Computed values

## a-SiO<sub>2</sub> with a surface OH coverage of 4.1 per nm², MoO2Br2 adsorbed on a full inhibitor layer of acetic acid (bound by AcOH + OH* → C2H3O2* + H2O; 3.4 per nm²), 1.45 nm² cell
ωB97M-V//r²SCAN+rVV10 results
remark: not checked against measurements; one patch of a glass that a learned potential made; the slab has a lower form
adsorption energy for molecular (undissociated) adsorption, negative if favourable: -0.96 eV

## bare W(110), ZrCl4 adsorbed on a full inhibitor layer of butanethiol (bound by BuSH → C4H9* + S* + ½ H2; 2.7 per nm²), less one molecule per cell,, 1.48 nm² cell
rev-vdW-DF2//r²SCAN+rVV10 results
remark: not checked against measurements
adsorption energy for molecular (undissociated) adsorption, negative if favourable: -2.31 eV